{"compound": "vanadium niobium oxide VNbO4", "space_group": "Cmmm, #65", "system": "antiferromagnetic order between adjacent (110) planes", "method": "DFT-r2SCAN", "calculated E_gap [eV]": 0.0}
{"compound": "cubic RbPbI3", "space_group": "Pm-3m", "method": "RPBE", "calculated E_gap [eV]": 1.7}
{"compound": "intermetallic FeCoNi2", "space_group": "Cm, #8", "system": "+3% (001) biaxial strain, out-of-plane dimension fixed", "method": "DFT (LDA)", "calculated E_gap [eV]": 0.0}
{"compound": "ordered In0.5Ga0.5Te", "space_group": "R3m, #160", "method": "PBE+D3(BJ)", "remark": "doubtful: the gap is so narrow that the bands may be crossed or inverted", "calculated E_gap [eV]": 0.1}